formula & symmetry & system & method & result \\
\hline
platinum dibismuthide & Pnnm, orthorhombic & - & PBEsol & enthalpy of formation -0.2 eV atom⁻¹ \\
CuCo$_2$Ti$_3$ & P4/mmm, tetragonal & (110) slab, film thickness 4.2 Å & PBEsol & net spin moment 0.0 μB/atom \\